{"compound": "NaFeO6I", "space_group": "P312", "method": "r²SCAN", "calculated bandgap energy [eV]": 0.73}